Relaxed structures from a DFT study of the reaction O-H* + BF3 → O-BF2* + HF (first ligand exchange) on α-cristobalite SiO2(101) with 4.9 single silanols per nm²

They can include metastable forms, forms that only their symmetry keeps from distorting, and reference structures, such as a clean host or a free molecule. Many lattices were held, and may come from another functional. Learned potentials proposed many of the starting structures, and made any amorphous part.

A slab (1 B, 2 F, 15 H, 64 O and 32 Si atoms), relaxed in r2SCAN+rVV10 with the first 40 atoms held:
114
Lattice="12.8567 0 0 -2.0524 12.6918 0 0 0 22.5" pbc="T T F"
H 7.08 2.814 6
H 3.353 5.987 6
H -0.375 9.16 6
H 8.755 12.333 6
H 1.73 0.184 6.474
H 10.859 3.357 6.474
H 7.132 6.53 6.474
H 3.405 9.703 6.474
O 5.86 1.102 7.332
O 2.133 4.275 7.332
O 11.262 7.448 7.332
O 7.535 10.621 7.332
Si 6.589 2.542 7.355
Si 2.862 5.715 7.355
Si -0.866 8.888 7.355
Si 8.264 12.061 7.355
Si 2.254 0.295 7.843
O 9.267 0.518 7.774
Si 11.383 3.467 7.843
O 5.539 3.691 7.774
Si 7.656 6.64 7.843
O 1.812 6.864 7.774
Si 3.929 9.813 7.843
O 10.941 10.037 7.774
O 0 2.816 7.898
O 9.129 5.989 7.898
O 5.402 9.162 7.898
O 1.675 12.335 7.898
Si 5.232 0.017 8.345
O 2.383 1.84 8.29
Si 1.505 3.19 8.345
O 11.512 5.013 8.29
Si 10.634 6.363 8.345
O 7.785 8.186 8.29
Si 6.907 9.536 8.345
O 4.058 11.358 8.29
O 7.806 2.577 8.414
O 4.078 5.75 8.414
O 0.351 8.923 8.414
O 9.481 12.096 8.414
Si 9.108 1.722 8.849
O 10.409 2.678 8.865
Si 5.378 4.892 8.856
O 6.681 5.847 8.865
Si 1.649 8.066 8.856
O 2.954 9.02 8.866
Si 10.776 11.238 8.851
O -0.773 12.188 8.867
O 5.271 0.625 9.841
O 1.534 3.829 9.824
O 10.667 7.008 9.821
O 6.922 10.17 9.828
O 8.929 1.152 10.349
O 10.53 10.67 10.343
O 5.185 4.322 10.358
O 1.446 7.514 10.363
O 0.105 2.131 11.226
O 9.188 5.34 11.207
O 5.473 8.498 11.246
O 1.728 11.659 11.24
Si 4.593 0.368 11.28
Si 0.869 3.56 11.264
Si 9.984 6.751 11.254
Si 6.263 9.913 11.275
O 3.588 1.59 11.602
O -0.164 4.754 11.602
O 8.966 7.957 11.585
O 5.248 11.125 11.618
Si 9.409 1.378 11.879
Si 5.655 4.52 11.898
Si 1.912 7.693 11.905
Si 11.034 10.845 11.871
O -0.353 10.204 12.023
O 10.874 0.759 12.139
O 7.134 3.921 12.135
O 3.389 7.09 12.124
O 9.524 2.943 12.259
O 5.758 6.083 12.293
O 2.014 9.25 12.34
O -1.676 12.404 12.279
O 5.735 0.355 12.433
Si 12.428 1.109 12.377
O 2.032 3.582 12.389
Si 8.679 4.314 12.362
O 11.139 6.75 12.386
Si 4.932 7.468 12.385
O 7.423 9.933 12.398
Si 1.165 10.625 12.36
Si 3.348 2.71 12.75
Si -0.402 5.88 12.746
O 8.338 0.61 12.814
O 4.615 3.711 12.841
O 0.869 6.877 12.837
Si 8.736 9.059 12.755
O 10.006 10.059 12.842
Si 5.059 12.261 12.751
O -0.193 1.814 13.829
O 8.907 5.024 13.814
O 5.114 8.168 13.843
O 1.294 11.378 13.799
H 0.713 1.773 14.169
O 2.999 1.967 14.157
H 9.811 4.975 14.16
O -0.759 5.153 14.159
H 6.005 8.173 14.22
O 8.401 8.312 14.159
O 4.964 11.554 14.2
H 3.304 1.054 14.253
H -0.414 4.262 14.299
H 8.703 7.402 14.263
H 1.85 10.949 14.463
B 4.664 10.621 15.104
F 3.394 10.267 15.335
F 5.58 10.104 15.896

A slab (1 B, 2 F, 15 H, 64 O and 32 Si atoms), relaxed in r2SCAN+rVV10 with the first 40 atoms held:
114
Lattice="12.8567 0 0 -2.0524 12.6918 0 0 0 22.5" pbc="T T F"
H 7.08 2.814 6
H 3.353 5.987 6
H -0.375 9.16 6
H 8.755 12.333 6
H 1.73 0.184 6.474
H 10.859 3.357 6.474
H 7.132 6.53 6.474
H 3.405 9.703 6.474
O 5.86 1.102 7.332
O 2.133 4.275 7.332
O 11.262 7.448 7.332
O 7.535 10.621 7.332
Si 6.589 2.542 7.355
Si 2.862 5.715 7.355
Si -0.866 8.888 7.355
Si 8.264 12.061 7.355
Si 2.254 0.295 7.843
O 9.267 0.518 7.774
Si 11.383 3.467 7.843
O 5.539 3.691 7.774
Si 7.656 6.64 7.843
O 1.812 6.864 7.774
Si 3.929 9.813 7.843
O 10.941 10.037 7.774
O 0 2.816 7.898
O 9.129 5.989 7.898
O 5.402 9.162 7.898
O 1.675 12.335 7.898
Si 5.232 0.017 8.345
O 2.383 1.84 8.29
Si 1.505 3.19 8.345
O 11.512 5.013 8.29
Si 10.634 6.363 8.345
O 7.785 8.186 8.29
Si 6.907 9.536 8.345
O 4.058 11.358 8.29
O 7.806 2.577 8.414
O 4.078 5.75 8.414
O 0.351 8.923 8.414
O 9.481 12.096 8.414
Si 1.645 8.063 8.845
Si 10.782 11.239 8.849
Si 9.108 1.721 8.85
O 10.409 2.677 8.865
Si 5.378 4.893 8.855
O 6.681 5.847 8.865
O 2.951 9.017 8.87
O -0.771 12.194 8.866
O 5.254 0.643 9.835
O 1.553 3.841 9.817
O 10.65 7.009 9.824
O 6.926 10.143 9.842
O 8.935 1.14 10.348
O 1.391 7.467 10.323
O 10.6 10.664 10.346
O 5.185 4.328 10.357
O 0.135 2.131 11.198
Si 4.626 0.389 11.296
Si 0.891 3.562 11.255
O 9.224 5.342 11.252
Si 10.007 6.759 11.281
O 5.48 8.5 11.306
Si 6.295 9.9 11.308
O 1.809 11.648 11.28
O -0.153 4.741 11.599
O 8.998 7.964 11.645
O 5.296 11.127 11.649
O 3.599 1.578 11.663
Si 1.93 7.609 11.837
Si 9.452 1.36 11.868
Si 5.692 4.519 11.887
Si -1.749 10.864 11.869
O 3.402 6.969 11.958
O 10.924 0.739 12.097
O 7.161 3.888 12.084
O -0.28 10.214 12.077
O 9.562 2.925 12.24
O 2.092 9.173 12.244
Si 12.471 1.109 12.349
O 5.805 6.078 12.299
Si 1.267 10.552 12.335
O -1.596 12.426 12.256
O 5.798 0.407 12.41
O 2.048 3.581 12.384
Si 8.698 4.286 12.371
O 11.191 6.758 12.382
Si 4.902 7.415 12.369
O 7.461 9.911 12.427
O 8.416 0.58 12.834
Si 3.372 2.741 12.774
O 4.655 3.72 12.84
Si -0.375 5.862 12.751
O 0.916 6.841 12.832
Si 8.814 9.091 12.802
O 10.063 10.116 12.837
Si 5.092 12.28 12.769
O -0.173 1.817 13.804
O 1.508 11.2 13.818
O 8.836 4.933 13.852
O 5.001 8.007 13.875
H 0.723 1.765 14.169
O 2.998 2.097 14.221
O -0.715 5.139 14.166
H 9.729 5.058 14.199
H 4.282 8.551 14.216
O 4.782 11.633 14.23
H -0.426 4.224 14.275
O 8.722 8.45 14.28
H 8.129 7.706 14.419
H 3.606 1.479 14.64
H 5.493 11.176 14.689
B 2.23 10.933 14.919
F 2.792 9.744 15.134
F 2.301 11.835 15.881

A slab (1 B, 2 F, 15 H, 64 O and 32 Si atoms), relaxed in r2SCAN+rVV10 with the first 40 atoms held:
114
Lattice="12.8567 0 0 -2.0524 12.6918 0 0 0 22.5" pbc="T T F"
H 7.08 2.814 6
H 3.353 5.987 6
H -0.375 9.16 6
H 8.755 12.333 6
H 1.73 0.184 6.474
H 10.859 3.357 6.474
H 7.132 6.53 6.474
H 3.405 9.703 6.474
O 5.86 1.102 7.332
O 2.133 4.275 7.332
O 11.262 7.448 7.332
O 7.535 10.621 7.332
Si 6.589 2.542 7.355
Si 2.862 5.715 7.355
Si -0.866 8.888 7.355
Si 8.264 12.061 7.355
Si 2.254 0.294 7.843
O 9.266 0.518 7.774
Si 11.383 3.467 7.843
O 5.539 3.691 7.774
Si 7.656 6.64 7.843
O 1.812 6.864 7.774
Si 3.929 9.813 7.843
O 10.942 10.037 7.774
O 0 2.816 7.898
O 9.129 5.989 7.898
O 5.402 9.162 7.898
O 1.675 12.335 7.898
Si 5.232 0.017 8.345
O 2.383 1.84 8.29
Si 1.505 3.19 8.345
O 11.512 5.013 8.29
Si 10.634 6.363 8.345
O 7.785 8.186 8.29
Si 6.907 9.536 8.345
O 4.058 11.358 8.29
O 7.806 2.577 8.414
O 4.078 5.75 8.414
O 0.351 8.923 8.414
O 9.48 12.096 8.414
Si 9.107 1.719 8.855
O 10.409 2.675 8.865
Si 5.379 4.893 8.854
O 6.681 5.849 8.866
Si 1.651 8.066 8.854
O 2.953 9.023 8.867
Si 10.778 11.238 8.85
O -0.773 12.19 8.868
O 5.239 0.656 9.828
O 1.525 3.829 9.825
O 10.66 7.008 9.822
O 6.93 10.182 9.821
O 10.561 10.656 10.342
O 8.925 1.142 10.354
O 5.19 4.322 10.354
O 1.463 7.497 10.356
O 0.08 2.155 11.245
O 9.209 5.333 11.229
O 5.47 8.515 11.225
Si 4.582 0.42 11.28
Si 0.855 3.578 11.267
Si 9.986 6.755 11.261
Si 6.255 9.933 11.26
O 1.741 11.691 11.253
O 3.567 1.624 11.636
O -0.167 4.784 11.6
O 8.961 7.958 11.594
O 5.235 11.139 11.595
Si 9.397 1.35 11.893
Si 5.67 4.536 11.888
Si 1.935 7.692 11.894
Si 11.045 10.855 11.873
O 10.87 0.743 12.149
O 7.141 3.927 12.136
O 3.411 7.097 12.14
O -0.338 10.223 12.077
O 9.512 2.917 12.268
O 5.787 6.103 12.265
O 2.042 9.26 12.285
Si 1.195 10.625 12.341
O -1.67 12.415 12.256
O 5.75 0.434 12.398
Si 12.421 1.112 12.384
O 2.015 3.61 12.395
Si 8.689 4.3 12.375
O 11.147 6.781 12.388
Si 4.958 7.482 12.375
O 7.416 9.951 12.387
Si -0.394 5.911 12.745
Si 8.729 9.078 12.745
O 8.341 0.563 12.832
Si 3.342 2.764 12.772
O 4.62 3.753 12.837
O 0.884 6.899 12.833
O 10.007 10.069 12.834
Si 5.018 12.257 12.752
O -0.191 1.781 13.848
O 8.921 4.996 13.831
O 5.185 8.184 13.828
O 1.374 11.35 13.785
H 0.72 1.749 14.176
O 2.974 2.108 14.21
H 9.826 4.944 14.175
O -0.759 5.203 14.166
H 6.089 8.144 14.175
O 8.371 8.356 14.159
O 4.69 11.541 14.172
H 8.744 7.482 14.324
H 4.965 10.625 14.304
H -0.32 4.375 14.387
H 3.562 1.467 14.63
B 2.06 11.375 14.939
F 2.483 10.29 15.553
F 2.202 12.546 15.562

A slab (1 B, 2 F, 15 H, 64 O and 32 Si atoms), relaxed in r2SCAN+rVV10 with the first 40 atoms held:
114
Lattice="12.8567 0 0 -2.0524 12.6918 0 0 0 22.5" pbc="T T F"
H 7.08 2.814 6
H 3.353 5.987 6
H -0.375 9.16 6
H 8.755 12.333 6
H 1.73 0.184 6.474
H 10.859 3.357 6.474
H 7.132 6.53 6.474
H 3.405 9.703 6.474
O 5.86 1.102 7.332
O 2.133 4.275 7.332
O 11.262 7.448 7.332
O 7.535 10.621 7.332
Si 6.589 2.542 7.355
Si 2.862 5.715 7.355
Si -0.866 8.888 7.355
Si 8.264 12.061 7.355
Si 2.254 0.294 7.843
O 9.266 0.518 7.774
Si 11.383 3.467 7.843
O 5.539 3.691 7.774
Si 7.656 6.64 7.843
O 1.812 6.864 7.774
Si 3.929 9.813 7.843
O 10.942 10.037 7.774
O 0 2.816 7.898
O 9.129 5.989 7.898
O 5.402 9.162 7.898
O 1.675 12.335 7.898
Si 5.232 0.017 8.345
O 2.383 1.84 8.29
Si 1.505 3.19 8.345
O 11.512 5.013 8.29
Si 10.634 6.363 8.345
O 7.785 8.186 8.29
Si 6.907 9.536 8.345
O 4.058 11.358 8.29
O 7.806 2.577 8.414
O 4.078 5.75 8.414
O 0.351 8.923 8.414
O 9.48 12.096 8.414
Si 9.107 1.719 8.855
O 10.409 2.675 8.865
Si 5.379 4.893 8.854
O 6.681 5.849 8.865
Si 1.651 8.065 8.854
O 2.953 9.022 8.867
Si 10.777 11.238 8.851
O -0.773 12.19 8.868
O 5.24 0.654 9.83
O 1.527 3.828 9.825
O 10.663 7.009 9.821
O 6.93 10.181 9.822
O 10.556 10.659 10.343
O 8.923 1.147 10.355
O 5.191 4.323 10.354
O 1.461 7.494 10.354
O 0.091 2.143 11.241
O 9.214 5.326 11.221
O 5.469 8.512 11.225
Si 4.586 0.415 11.283
Si 0.86 3.57 11.268
Si 9.988 6.749 11.258
Si 6.257 9.929 11.262
O 1.743 11.686 11.253
O 3.573 1.619 11.642
O -0.169 4.771 11.602
O 8.961 7.949 11.591
O 5.239 11.134 11.601
Si 9.399 1.351 11.893
Si 5.672 4.536 11.888
Si 1.933 7.686 11.893
Si 11.043 10.848 11.874
O 10.872 0.743 12.14
O 7.144 3.925 12.132
O 3.41 7.091 12.136
O -0.339 10.217 12.067
O 9.515 2.917 12.275
O 5.791 6.103 12.265
O 2.039 9.253 12.286
Si 1.193 10.619 12.337
O -1.672 12.407 12.268
O 5.753 0.426 12.401
Si 12.422 1.107 12.382
O 2.019 3.604 12.395
Si 8.691 4.3 12.372
O 11.148 6.773 12.387
Si 4.956 7.48 12.374
O 7.419 9.942 12.388
Si -0.395 5.9 12.745
Si 8.731 9.066 12.745
O 8.345 0.563 12.832
Si 3.347 2.762 12.776
O 4.623 3.754 12.837
O 0.884 6.888 12.831
O 10.009 10.058 12.834
Si 5.025 12.253 12.757
O -0.197 1.788 13.843
O 8.919 5.009 13.823
O 5.177 8.182 13.827
O 1.365 11.345 13.783
H 0.709 1.746 14.184
O 2.982 2.11 14.216
H 9.822 4.955 14.172
O -0.759 5.191 14.165
H 6.078 8.136 14.182
O 8.38 8.336 14.157
O 4.708 11.543 14.181
H 8.725 7.444 14.293
H 4.965 10.621 14.307
H -0.344 4.344 14.364
H 3.571 1.474 14.641
B 2.055 11.341 14.934
F 2.501 10.242 15.505
F 2.185 12.493 15.592
